| Formula | Symmetry | System | Functional | Electron work function [eV] |
|---|---|---|---|---|
| Sm4Re3Al5 | C2221 | (010) surface | DFT-PBEsol | 3.90 |